- GaSr₂ (space group Cmcm): DFT (r2SCAN) cohesive energy (E_coh) 2.46 eV/atom, total density of states (TDOS) at E_F 0.83 per eV per atom, unenhanced Sommerfeld coefficient γ 5.85 mJ/(mol K²), ρ 3.43 g/cm3